Crystal	Space group	Method	Result
MgZrGe	Pnma	r2SCAN meta-GGA	Zr 4d PDOS at E_F (states/eV/Zr atom) 0.77; Ge 4s PDOS at E_F (states/eV/Ge atom) 0.010; Ge 4p PDOS at E_F (states/eV/Ge atom) 0.15
MgIrCl6	C2	r²SCAN+rVV10	Ir 5d PDOS at E_F (states/eV/Ir atom) 2.60; Cl 3p PDOS at E_F (states/eV/Cl atom) 0.37
Nb3PTe3	P63/m	r2SCAN meta-GGA	Nb 4d PDOS at E_F (states/eV/Nb atom) 0.71; P 3p PDOS at E_F (states/eV/P atom) 0.074; Te 5s PDOS at E_F (states/eV/Te atom) 0.006; Te 5p PDOS at E_F (states/eV/Te atom) 0.14
Cu6CoO8	Fm-3m	r²SCAN+U	Cu 3d PDOS at E_F (states/eV/Cu atom) 0.17; Co 3d PDOS at E_F (states/eV/Co atom) 0.017; O 2p PDOS at E_F (states/eV/O atom) 0.29
V16SiC4	C2/m	r2SCAN meta-GGA	V 3d PDOS at E_F (states/eV/V atom) 0.79; Si 3p PDOS at E_F (states/eV/Si atom) 0.098; C 2p PDOS at E_F (states/eV/C atom) 0.077
Ba8AgAu4	C2/m	r2SCAN meta-GGA	Ba 5d PDOS at E_F (states/eV/Ba atom) 1.06; Ag 4d PDOS at E_F (states/eV/Ag atom) 0.021; Au 5d PDOS at E_F (states/eV/Au atom) 0.041
Mg7Au2In	I4/mmm	r2SCAN meta-GGA	Au 5d PDOS at E_F (states/eV/Au atom) 0.027; In 5s PDOS at E_F (states/eV/In atom) 0.052; In 5p PDOS at E_F (states/eV/In atom) 0.66
Ca3Pd6PtB2	R-3m	r2SCAN meta-GGA	Ca 3d PDOS at E_F (states/eV/Ca atom) 0.13; Pd 4d PDOS at E_F (states/eV/Pd atom) 0.080; Pt 5d PDOS at E_F (states/eV/Pt atom) 0.13; B 2p PDOS at E_F (states/eV/B atom) 0.24
La2IrTe	R3m	r²SCAN+rVV10	La 5d PDOS at E_F (states/eV/La atom) 0.97; La 4f PDOS at E_F (states/eV/La atom) 0.078; Ir 5d PDOS at E_F (states/eV/Ir atom) 0.14; Te 5s PDOS at E_F (states/eV/Te atom) 0.033; Te 5p PDOS at E_F (states/eV/Te atom) 0.21
NbMoMn4	F-43m	r2SCAN meta-GGA	Nb 4d PDOS at E_F (states/eV/Nb atom) 1.60; Mo 4d PDOS at E_F (states/eV/Mo atom) 0.89; Mn 3d PDOS at E_F (states/eV/Mn atom) 0.91
Ca2Pd6As3	P-62m	r2SCAN meta-GGA	Ca 3d PDOS at E_F (states/eV/Ca atom) 0.15; Pd 4d PDOS at E_F (states/eV/Pd atom) 0.19; As 4s PDOS at E_F (states/eV/As atom) 0.030; As 4p PDOS at E_F (states/eV/As atom) 0.24
KNaN	C2/m	r²SCAN+rVV10	N 2p PDOS at E_F (states/eV/N atom) 0.37